Computed values

| Crystal | Space group | Case | Theory | Remark | Result |
|---|---|---|---|---|---|
| CdMg3Te4 | P-43m, No. 215 | antimony substituting for magnesium, alloy with ordered site occupancies, growth conditions best suited to forming the defect, μ_Sb − μ_Sb(elemental) = 0 eV, μ_Mg − μ_Mg(elemental) = -1.83 eV | r2SCAN+rVV10 with HSE06 band edges | not checked against measurements | defect formation energy at the valence band maximum (q = +2) -0.32 eV; defect formation energy at the valence band maximum (q = +1) -0.04 eV; defect formation energy at the valence band maximum (q = 0) 1.69 eV; defect formation energy at the valence band maximum (q = -1) 3.97 eV; defect formation energy at the valence band maximum (q = -2) 6.86 eV; defect formation energy at the valence band maximum (q = -3) 9.95 eV |
| AlGa3P4 | P-43m, No. 215 | interstitial magnesium atom, ordered alloy, under the most favorable growth conditions for the defect, Δμ_Mg = -0.67 eV relative to the elemental phase | r2SCAN with HSE06 band edges | a lower state may be missing; not checked against measurements | defect formation energy at the valence band maximum (q = +2) -0.02 eV; defect formation energy at the valence band maximum (q = +1) 2.22 eV; defect formation energy at the valence band maximum (q = 0) 3.55 eV; formation energy for E_F in the middle of the band gap 2.27 eV |
| AlGaSb2 | P-4m2, No. 115 | platinum substituting for gallium, alloy with ordered site occupancies, growth conditions best suited to forming the defect, μ_Pt − μ_Pt(elemental) = -1.91 eV, μ_Ga − μ_Ga(elemental) = -0.41 eV | r2SCAN+rVV10 with HSE06 band edges | not checked against measurements | defect formation energy at the valence band maximum (q = -1) 3.57 eV; defect formation energy at the valence band maximum (q = -2) 4.56 eV |
| Al7GaN8 | Cm, No. 8 | selenium substituting for nitrogen, ordered alloy, Wyckoff 4b, NN: 3 Al + 1 Ga, d_avg = 1.90 Å, growth limit of lowest defect formation energy, Δμ(Se) = -1.11 eV, Δμ(N) = -1.03 eV vs. elements | r2SCAN with HSE06 band edges | a lower state may be missing; not converged with the cell's size; not checked against measurements | defect formation energy at the valence band maximum (q = +1) 1.12 eV; formation energy for E_F in the middle of the band gap 3.74 eV |
| luzonite-type AlAs4Ga3 | - | interstitial sodium atom, ordered alloy, under the most favorable growth conditions for the defect, Δμ_Na = -0.63 eV relative to the elemental phase | r2SCAN with HSE06 band edges + a hydrogenic model with r2SCAN's band mass | a lower state may be missing; not checked against measurements | defect formation energy at the valence band maximum (q = 0) 2.16 eV |
| alpha-Bi2Te3 | - | lead substituting for bismuth, under the most favourable growth conditions for the dopant, Δμ_Pb = -0.97 eV and Δμ_Bi = -0.67 eV relative to the elemental phases | r2SCAN+rVV10 with HSE06 band edges + a hydrogenic model with r2SCAN's band mass | not checked against measurements | defect formation energy at the valence band maximum (q = 0) 0.53 eV |
| Ge4S3Se | P-1, No. 2 | carbon substituting for sulfur, ordered alloy, Wyckoff position 2i, coordinated by 3 Ge at a mean distance of 2.43 Å, growth conditions minimizing its formation energy, μ_C = 0 eV and μ_S = -0.6 eV referenced to the elemental phases | r2SCAN+rVV10 with HSE06 band edges | not checked against measurements | defect formation energy at the valence band maximum (q = +4) 3.82 eV; defect formation energy at the valence band maximum (q = +3) 4.02 eV; defect formation energy at the valence band maximum (q = +1) 3.86 eV; defect formation energy at the valence band maximum (q = 0) 3.60 eV; defect formation energy at the valence band maximum (q = -1) 3.80 eV; defect formation energy at the valence band maximum (q = -2) 4.26 eV |
| O3PbZr | Pbam, No. 55 | interstitial phosphorus atom, dopant-favourable growth limit, μ_P − μ_P(elemental) = -3.52 eV | r2SCAN with HSE06 band edges | a lower state may be missing; an unsure finite-size correction; not checked against measurements | defect formation energy at the valence band maximum (q = +5) -4.95 eV; formation energy for E_F in the middle of the band gap 4.69 eV |